4H-carborundum (No. 186), hydrogen interstitial adjacent to a titanium substitutional on silicon (H<sub>i</sub>–Ti<sub>Si</sub>), 4H polytype, charge 0, spin 1/2, on the quasi-cubic site of Si, about Cs symmetry, nucleus: Ti with 1 H at 1.78 Å and 5 C at 1.98 to 2.55 Å, part of the defect and with the most spin | r2SCAN on HSE06 geometries (remark: this charge is never the stable one) | ∫(ρ↑ − ρ↓) dV over the atom's Voronoi cell: 0.704 electrons
elemental silicon-I, magnesium interstitial (Mg<sub>i</sub>), charge +1, spin 1/2, about Td symmetry, nucleus: Si with 4 Si at 2.35 to 2.36 Å, 7.09 Å from the atom with the most spin, mean of 12 alike | PBEsol on HSE06 geometries (remark: probably depends on the cell's size; sensitive to the k-mesh) | ∫(ρ↑ − ρ↓) dV over the atom's Voronoi cell: 0.005 electrons
monoclinic HfO2 (P21/c), Zr on Hf's site next to Zr on Hf's site, charge -1, spin 1/2, about C1 symmetry, nucleus: Zr with 7 O at 2.10 to 2.27 Å, part of the defect, 3.29 Å from the atom with the most spin | HSE06 | ∫(ρ↑ − ρ↓) dV over the atom's Voronoi cell: 0.238 electrons | s-orbital spin population in the atom's PAW sphere: 0.017 electrons | local p-channel spin population (PAW-sphere projection): 0.001 electrons | d contribution to the site's PAW-sphere spin magnetisation: 0.170 electrons | f component of the site's PAW-sphere spin magnetisation: 0.001 electrons